amorphous Ga-Zn-O (Ga:Zn = 2:1) containing one interstitial O2 molecule (charge 0, O2 molecule with spin multiplicity 3, neither oxygen atom bound to a metal) was studied in r²SCAN (remark: a learned potential made the glass), where its bond distance R_O–O equals 1.205 angstrom, its harmonic wavenumber of the highest localised defect vibration (host immobilised) equals 1608 1/cm and its Bader charge averaged over those O atoms equals -0.03 e.
Within HISS + transition-state theory with a kT/h prefactor, an N vacancy near the interface of Si3N4 deposited on the polar faces of Al0.25Ga0.75N (1.4 Å into the Al0.25Ga0.75N from interface 1, the metal face, (0001), of Al0.25Ga0.75N against Si3N4, total charge +2, reaction: H in the N vacancy → the vacancy + H on a nearby anion) (remark: one path at one site in one model; not checked against measurements) is found to have a log₁₀ of the forward reaction rate (s⁻¹) including zero-point energy at 125 °C of -20.0 and a log₁₀ of the forward reaction rate (s⁻¹) including zero-point energy at 400 °C of -6.3.
Within ωB97M-V/C-PCM//B3LYP-D4, the aqueous cleavage of the Si-N bond of Si(NH2)(OH)2-N(SiH3)2 (a cluster model of silicon nitride) by HF (3 further explicit waters, etchant at 1 mol/L, associative path) (remark: this method missed its lab check) is found to have a G_rel of the reactant complex (RC) at 25 °C, with the infinitely separated reactants set to zero of 4.0 kJ/mol, a free energy of the Si–F bond-forming transition state TS1 relative to the isolated reactants at 25 °C of 27.0 kJ/mol, a relative free energy ΔG of the adduct IM1 at 25 °C (separated reactants taken as zero) of -29.0 kJ/mol, a Gibbs free energy of the second intermediate (adduct) relative to the separated reactants at 25 °C of 44.2 kJ/mol, an Int3 adduct free energy vs. free reactants (25 °C) of 27.2 kJ/mol and a G(TS4) − G(separated reactants) for Si-N cleavage at 25 °C of 27.5 kJ/mol.
Within binary-encounter-Bethe (BEB) theory on Hartree-Fock orbitals with an ωB97M-V threshold, gaseous C6F12O (name: perfluoro(2-methyl-3-pentanone)) (remark: not checked against measurements) is found to have a kiz (Maxwellian, Te = 2 eV) of 3.4e-17 m³/s, a kiz (Maxwellian, Te = 3 eV) of 4.8e-16 m³/s, a kiz (Maxwellian, Te = 5 eV) of 6e-15 m³/s and a kiz (Maxwellian, Te = 10 eV) of 5.9e-14 m³/s.
Within PBEsol ΔSCF on r²SCAN+rVV10 geometries, a surface Zn atom (bonded to H and 3 O; 3.4 Å below the adsorbate-free surface's top heavy atom) beside intact adsorbed SiHCl3 on OH-terminated amorphous InGaZnO4 (6.9 OH nm⁻²) (areal coverage of 0.86 per square nanometer) (remark: its lab check passed, but had no case like this; one small patch, and a learned potential made the glass; the surface is metastable, as it has a lower form; at best metastable, as a reacted form is lower; a bond of the surface opens) is found to have a Zn 2p3/2 relative binding energy (substrate line set to zero) of 0.23 eV.
Within PBEsol ΔSCF on r²SCAN geometries, the S-S pair (S_O–S_O) in alpha-quartz SiO2 (space group P3_221) (charge +2, atom: Si with 3 O at 1.58 to 1.59 Å and 1 S at 2.32 Å, 2.3 Å from the defect) (remark: such values missed their lab check; the frozen core may make Si's shifts 10 to 20% too large) is found to have a ΔEB(Si 2p) relative to the perfect crystal of 1.93 eV.
V_N near the Si3N4/Si(001) interface (at a depth of 4.3 Å in amorphous Si3N4 from interface 2, 3-fold coordinated by Si) was studied in HSE06 (remark: one site in one model; shallow levels aren't counted), where its charge state of lowest formation energy with EF at the silicon valence band edge equals 1 e and its q at EF = E_CBM of Si equals 0.00 e.
Within GGA-PBEsol, O_i migration in B1 TiC (path: the lowest for long-range travel) (remark: not checked against measurements) is found to have an Em of 4.32 eV, a ΔVm (> 0 if the migration barrier rises under compression) of 2.2 Å³, a slope of migration energy vs. tensile biaxial strain in the (001) plane of -57 meV/% and a strain derivative of the migration barrier for uniaxial stress along [100] (tensile strain positive) of -23 meV/%.
a pair of neutral He and Zn atoms in vacuum (lowest electronic state found, unrestricted calculation) was studied in scalar-relativistic r²SCAN, where its number of unpaired electrons (nα − nβ) at r = 0.05 Å equals 2, its number of unpaired electrons (nα − nβ) at r = 0.07 Å equals 2, its number of unpaired electrons (nα − nβ) at r = 0.1 Å equals 2, its number of unpaired electrons (nα − nβ) at r = 0.125 Å equals 2, its number of unpaired electrons (nα − nβ) at r = 0.15 Å equals 2 and its number of unpaired electrons (nα − nβ) at r = 0.2 Å equals 2.
Within LAK on r²SCAN geometries, an H atom (of a hydroxyl; nearest O at 1.000 and 1.65 Å; its O has Zn at 1.99 Å (which has 4 O), In at 2.13 Å (5 O), Zn at 2.41 Å (5 O)) at interstitial H (charge +1; as a hydroxyl; nearest metals Zn at 2.4 Å, Zn at 2.4 Å, In at 2.6 Å, Zn at 2.8 Å and Zn at 2.9 Å) in amorphous In-Ga-Zn-O (In:Ga:Zn = 3:1:1) (remark: such values missed their lab check, which had only other elements; a learned potential made the glass) is found to have a quadrupolar coupling C_Q(²H) of 0.191 MHz and a ηQ of 0.04.
The ligand transfer O* + SOCl2 → O-SOCl* + Cl*, which hands Cl to a top Ga atom (originally bonded to 3 O) on bare (010) surface of β-Ga2O3 (lateral cell area of 1.37 nm²) was studied in RPBE//r²SCAN+rVV10 (remark: not checked against measurements; the surface is metastable, as it has a lower form), where its pre-reaction adsorption energy, negative for a bound state equals -0.11 eV, its reaction energy referenced to the separated reactants equals -1.46 eV and its lowest reaction energy found among the sites, separated reactants to product equals -2.12 eV.
The reaction Si-Si + H2 → Si-H + H-Si of one molecule with one Si-Si bond in a-Si:H supercell of composition H12Si108 (hydrogen atomic fraction 10%) (at one 2.34 Å bond selected for its low-energy transition state, attacked Si coordinated to 4 Si, leaving Si to 4 Si at 93°, 104° and 139° to that bond) was studied in PBE0-D3(BJ) on r²SCAN+rVV10 geometries (remark: not checked against measurements; a learned potential made the glass; some cells of the glass have a lower form), where its relative energy ΔE of the reactant complex (free gas + empty glass = 0) equals 0.09 eV.